Calculated properties

r2SCAN+U run on orthorhombic CaMnO₃, (100) surface (remark: with the H2O and NH3 split) finished: E_ads(H₂O) − E_ads(NH₃) on a metal or metalloid ion = -0.67 eV